Simulation summary

Within the RPA on a reaction (on r2SCAN's orbitals), clinosafflorite (cobalt diarsenide) is found to have an energy required to release solid arsenic (RPA) of 0.50 eV per As atom.